{"compound": "clean Cu(111)", "system": "inhibitor layer of trimethoxy(phenyl)silane (bound by SiPh(OMe)3 → SiC9H13O3* + ½ H2), cell footprint 1.48 nm²", "method": "optB88-vdW//r²SCAN+rVV10", "remark": "r2SCAN+rVV10 missed its lab check on layers' densities and losses; the full layer is unfavourable at 200 °C and 100 Pa; this layer may not form", "saturation coverage, until sites run out or further molecules gain over 0.5 eV less than the first [molecules per nm²]": 2.7}
{"compound": "gas-phase dissociation GeCl(NMe2) → Ge(NMe2) + Cl", "method": "PBE0-D3(BJ)//ωB97X-D3(BJ)", "remark": "not checked against measurements", "bond cleavage energy at 0 K [eV]": 4.18}
{"compound": "aqueous half-reaction [Ce(H2O)9]⁴⁺ + e⁻ ⇌ [Ce(H2O)8]³⁺ + H2O", "method": "ωB97M-V/SMD//B3LYP-D4 with no outer waters and a literature proton hydration energy", "remark": "this method missed its lab check; the method's mean absolute error on like measurements is 0.49 V", "standard-state reduction potential referenced to SHE [V]": 2.92}
{"compound": "Pd5TlSe", "space_group": "P4/mmm", "system": "r2SCAN-optimized geometry", "method": "r2SCAN", "average Fermi velocity [×10⁵ m/s]": 4.64}
{"compound": "decomposition of chemisorbed or physisorbed CH3C(CH2)CH2 to surface-bound CH3C(CH)CH2 and H on N/Ti-terminated TiN(100)", "method": "harmonic transition-state theory on r²SCAN+rVV10//rev-vdW-DF2", "remark": "the same calculation in rev-vdW-DF2 missed its lab check on barriers", "log10 of the forward rate constant in s⁻¹ at 200 °C": -6.9, "log10 of the forward rate constant in s⁻¹ at 300 °C": -3.4, "log10 of the forward rate constant in s⁻¹ at 400 °C": -1.0, "log10 of the reverse rate constant in s⁻¹ at 300 °C, per site at unit coverages": 8.8}
{"compound": "gas-phase reaction Hf(NMe2)4 + H2S → Hf(NMe2)3(SH) + HNMe2", "method": "ωB97M(2)//PBE0-D3(BJ)", "remark": "not checked against measurements", "heat of reaction at 298 K (ΔH, negative if exothermic) [kJ/mol]": -41.3}
{"compound": "second intermediate in the aqueous cleavage of the Si-N bond of SiF3-N(SiH3)2 (a cluster model of silicon nitride) by F⁻", "system": "3 further explicit waters, etchant at 1 mol/L, associative path; at this point: adduct", "method": "ωB97M-V/SMD//B3LYP-D4", "Wiberg bond index of the Si–N bond to the leaving group": 0.60, "IAO atomic charge at the Si centre [e]": 1.94, "IAO atomic charge on the departing N atom [e]": -1.33, "Wiberg bond index (WBI) for the new Si-O bond": 0.35}
{"compound": "the gas-phase dissociative ionization e⁻ + RuBr(CO)4 → RuBr(CO)3⁺ + CO + 2 e⁻", "method": "r²SCAN-D4//ωB97X-D3(BJ)", "remark": "not checked against measurements", "thermochemical threshold Eth(0 K) [eV]": 9.20}
{"compound": "clean h-La2O3(0001) surface", "system": "C atom (in C2H6N; bonded to 3 H and N, and to La of the surface; C-N 1.47 Å, C-surface La 3.06 Å) of the adsorbed product of the step Hf(NMe2)4 → Hf(NMe2)3* + NMe2*, adsorbed at a surface density of 0.83 × 10¹⁴ per cm²", "method": "r²SCAN ΔSCF on r²SCAN+rVV10 geometries", "remark": "its lab check passed, but had no case like this; the product may have lower forms; a little less sure, as it converged slowly", "C 1s BE (vs. E_vac of the adsorbate-free surface, one-point calibration to experiment) [eV]": 289.83}
{"compound": "gas-phase conversion of RhCl(PF3)2 to Rh(SiHCl2)(PF3)2 via silylation by SiH2Cl2 with release of HCl", "method": "transition-state theory with Eckart tunneling on r²SCAN-D4//ωB97X-D3(BJ)", "remark": "not checked against measurements; overstated, as the saddle lies below the reactants", "log10(k∞/cm³ molecule⁻¹ s⁻¹) at 100 °C": -14.7, "log10(k∞/cm³ molecule⁻¹ s⁻¹) at 200 °C": -13.9, "log10(k∞/cm³ molecule⁻¹ s⁻¹) at 300 °C": -13.6, "log10(k∞/cm³ molecule⁻¹ s⁻¹) at 400 °C": -13.6}
{"compound": "a shorted capacitor of polar (Pca21) HfO2 (001) between Si-ended MoSi2(001) electrodes", "system": "8 cation planes thick, tetragonal MoSi2 strained to fit the film, abrupt single-domain model, polarization counted from cubic fluorite, at the interface that the polarization points toward", "method": "r²SCAN+rVV10", "remark": "not checked against measurements; the film reconstructed here", "area-normalised count of contacts from film hafnium to electrode molybdenum [per nm²]": 5.7, "minimum d(Hf–Mo) across the interface (film Hf, electrode Mo) [Å]": 3.44, "⟨d⟩ of Hf(film)–Mo(electrode) contacts [Å]": 3.70}
{"compound": "AlB2-type LuB2", "system": "r2SCAN-optimized geometry", "method": "LAK", "average Fermi velocity [×10⁵ m/s]": 7.77}
{"compound": "(2×1)-reconstructed Si0.5Ge0.5(100) surface with each dimer atom terminated by one hydrogen atom", "system": "etch step (*Si)Si(OH)3 + H2O(g) + H2O(g) → *SiH + H2O(g) + Si(OH)4(g) (H2O breaking the last Si-Si back bond, with a second H2O as the proton's relay; once the site has reacted with 2 H2O), 1.22 nm² cell, at the silicon atom that initially has bonds of 1.63, 1.64 and 1.65 Å to oxygen and 2.36 Å to silicon and loses the 2.36 Å bond", "method": "RPBE//r²SCAN+rVV10", "remark": "r2SCAN+rVV10 missed its lab check on barriers; one random arrangement of the alloy", "reaction barrier measured from the adsorbed initial state [eV]": 1.03, "E(TS) − E(separated reactants) [eV]": 0.63}
{"compound": "p(2×1)-O/Mo(110) (0.5 ML, threefold hollow)", "system": "surface Mo atom (bonded to H, O and 10 Mo, and to N of the adsorbate; 1.1 Å below the adsorbate-free surface's top heavy atom) beside the adsorbed product of the step NH3 → NH2* + H* (NH3 dissociates at a bond to H), adsorbed at a surface density of 0.89 × 10¹⁴ per cm²", "method": "r²SCAN+rVV10", "remark": "the product may have lower forms", "molybdenum–hydrogen bond length [Å]": 2.05, "molybdenum–oxygen bond length [Å]": 2.11, "smallest bond length d(Mo–Mo) [Å]": 2.66, "longest Mo–Mo bond length [Å]": 3.25, "bond length between surface Mo and adsorbate N [Å]": 2.17}
{"compound": "α-cristobalite SiO2(101) surface with 4.9 single silanols/nm²", "system": "etch step (*O)TiF3 + HF(g) + H2O(g) → *OH + H2O(g) + TiF4(g) (HF breaking the last Ti-O back bond, with H2O as the proton's relay; once the site has reacted with 2 HF; Ti in place of the reacting Si atom; the site also has a dative bond to *OH), computational cell spanning 1.63 nm² in the surface plane", "method": "HSE06-D3(BJ)//r²SCAN+rVV10", "remark": "r2SCAN+rVV10 missed its lab check on barriers; a higher saddle may lie on the way; the saddle covers only a later part of the step; the saddle covers only part of the step", "E(TS) − E(adsorbed products) [eV]": 0.80}
{"compound": "ZrBeSi", "space_group": "P6_3/mmc", "system": "r2SCAN-optimized geometry", "method": "HSE06", "a-axis ρ₀λ figure of merit in the constant-mean-free-path approximation [×10⁻¹⁶ Ω m²]": 45.9, "ρ₀λ product along c (constant mean free path approximation) [×10⁻¹⁶ Ω m²]": 43.1, "ρλ product (constant mean free path, from the direction-averaged conductivity) [×10⁻¹⁶ Ω m²]": 44.9}
{"compound": "the gas-phase ion-pair formation e⁻ + cod → C8H11⁺ (SMILES [CH]1/C=C\\CC/C=C\\C1) + H⁻ + e⁻", "system": "parent molecule: 1,5-cyclooctadiene", "method": "B2GP-PLYP-D3(BJ)//ωB97X-D3(BJ)", "remark": "not checked against measurements", "thermochemical threshold Eth(0 K) [eV]": 9.77}
{"compound": "the gas-phase reaction GaH2Cl → GaH + HCl", "method": "transition-state theory on PBE0-D3(BJ)", "remark": "not checked against measurements", "log10(k∞/s⁻¹) at 200 °C": -9.5, "log10(k∞/s⁻¹) at 300 °C": -5.4, "log10(k∞/s⁻¹) at 400 °C": -2.5}
{"compound": "Si–F bond cleavage in Si(OH)3-F via acid hydrolysis with H3O⁺ in water", "system": "3 additional explicit H₂O, etchant at 1 mol L⁻¹, associative reaction path", "method": "PBE0-D3(BJ)/SMD//B3LYP-D4", "remark": "this method missed its lab check; probably too high, as the hydronium must stay beside the bond", "overall free-energy barrier ΔG‡ (25 °C, largest climb from the reactants or any earlier minimum) [kJ/mol]": 96.8, "log10 of the Eyring rate constant per bond (s⁻¹) at 25 °C and 1 M etchant": -4.2}
{"compound": "SiClF2 adsorbate on Ni-terminated δ-Ni2Si(100) (lattice axes b < a < c)", "method": "rev-vdW-DF2", "remark": "this method missed its lab check", "energy of formation from HF(g), SiH4(g), HCl(g) and H2(g) [eV]": -4.72}
{"compound": "amorphous SiOCN with 11% H (modelled as Si40O40N18C10H14)", "system": "reaction Si-C + NH3 → Si-NH2 + H-C of one molecule with one Si-C bond, lowest found in a search over such bonds", "method": "rev-vdW-DF2 on r²SCAN+rVV10 geometries", "remark": "the same calculation in r2SCAN+rVV10 missed its lab check on reaction energies; the glass is a bond-switching model", "E(product) − E(empty glass) − E(free molecule) [eV]": -2.05}
{"compound": "amorphous InGaZnO4 generated with a cooling rate of 270 K/ps", "system": "O atom (neighbours Zn at 1.91 Å (which has 4 O), Zn at 1.95 Å (3 O), Zn at 2.05 Å (4 O), In at 2.23 Å (5 O); 2.68 Å from the defect) at an O vacancy (charge 0; the missing O was bonded to 2 In, 1 Ga and 1 Zn; nearest metals Ga at 1.6 Å, In at 1.9 Å, Zn at 2.0 Å, In at 2.3 Å and In at 3.6 Å)", "method": "r²SCAN with a full core hole", "remark": "such values missed their lab check; a learned potential made the glass", "chemical shift of the O K absorption edge onset vs. the same atom with the defect absent [eV]": -0.10, "O K-edge XAS centroid shift vs. the same atom in the defect-free structure [eV]": -0.05}
{"compound": "clean (10-10) face of InN", "system": "reaction Sc (adatom) + In (top layer) → Sc (top layer) + In (adatom) (an adatom's exchange into the top layer), cell cross-section 1.61 nm² parallel to the surface", "method": "RPBE//r²SCAN+rVV10", "remark": "not checked against measurements", "activation energy Ea [eV]": 0.26, "reverse barrier height Eb,rev [eV]": 1.98}
{"compound": "gaseous AlCl2(NH3)", "system": "name: amminedichloroaluminium", "method": "B2GP-PLYP-D3(BJ)//ωB97X-D3(BJ)", "remark": "not checked against measurements", "vertical ionization potential [eV]": 7.34, "ionization energy (adiabatic) [eV]": 6.08, "vertical electron affinity [eV]": 0.76, "AEA (anion consists of loosely bound fragments) [eV]": 1.33, "vertical detachment energy of the anion (weakly bound fragments) [eV]": 3.02}
{"compound": "the aqueous equilibrium [Ag(C3H4N2)(H2O)2]⁺ ⇌ [Ag(C3H4N2)(OH)] + H2O + H⁺", "system": "ligand, in any protonation state: pyrazole", "method": "r²SCAN-D4/SMD//B3LYP-D4 with 12 explicit outer waters", "remark": "the same calculation in ωB97M-V/SMD missed its lab check; the method's mean absolute error on like measurements is 2.6 log units", "−log Ka at 25 °C": 6.5}
{"compound": "gaseous TiCpH", "system": "name: (cyclopentadienyl)hydridotitanium", "method": "B2GP-PLYP-D3(BJ)//ωB97X-D3(BJ)", "remark": "the singlet is spin-contaminated, so the true gap is probably about twice this", "singlet–triplet splitting ΔEST (singlet minus triplet, no ZPE) [eV]": 0.36}
{"compound": "the aqueous oxidation of the Ge-Si bond of Ge(GeH3)(SiH3)(OH)-SiH3 (a cluster model of SiGe) by peracetic acid", "system": "3 further explicit waters, etchant at 1 mol/L, multistep oxidation", "method": "ωB97M-V/SMD//B3LYP-D4", "remark": "this method missed its lab check", "electronic energy of the exit-channel complex relative to the separated-reactant asymptote [kJ/mol]": -498.7}
{"compound": "an isolated pair of neutral Co and Sb atoms", "system": "lowest electronic state found, relative to the separate atoms", "method": "scalar-relativistic PBE0", "remark": "not checked against measurements", "interaction energy at a separation of 0.3 Å [eV]": 8596.7, "interaction energy at a separation of 0.35 Å [eV]": 5798.5, "interaction energy at a separation of 0.4 Å [eV]": 4046.8, "interaction energy at a separation of 0.45 Å [eV]": 2919.6, "interaction energy at a separation of 0.5 Å [eV]": 2097.2, "interaction energy at a separation of 0.6 Å [eV]": 1114.5}
{"compound": "gas-phase reaction Al(dmap)Cl2 → AlHCl2 + CH3N(CH3)CH2C(CH3)O", "system": "dmap: 1-dimethylamino-2-propoxide", "method": "transition-state theory on PBE0-D3(BJ) with Lindemann falloff", "remark": "the same calculation in ωB97M-V missed its lab check on main-group rates; the saddle lies below the separated products", "common logarithm of the gas-phase rate coefficient in s⁻¹ at 300 °C, N2 pressure 100 Pa": -8.6}
{"compound": "SiCl3(ads) on Ir(111)", "method": "rev-vdW-DF2", "remark": "this method missed its lab check", "formation energy relative to HCl(g), SiH4(g) and H2(g) [eV]": -4.20}
{"compound": "argutite (GeO2)", "system": "(N_O–V_O) defect complex, defect charge +2, electron spin 1/2, point symmetry close to C_2v", "method": "PBEsol on HSE06 geometries", "net unpaired spin on all germanium atoms combined [electrons]": -0.02, "net unpaired spin on all nitrogen atoms combined [electrons]": 0.76, "net unpaired spin on all oxygen atoms combined [electrons]": 0.26}
{"compound": "O_Se defect in a free-standing 1T-HfSe2 monolayer", "method": "dielectric-dependent range-separated hybrid r²SCAN", "lowest-energy charge state for a mid-gap Fermi level [e]": 0.00, "q of the only stable charge state [e]": 0.00}